| compound | functional | E_f [eV atom⁻¹] |
|---|---|---|
| half-Heusler TaPtGa | DFT-PBEsol | -0.58 |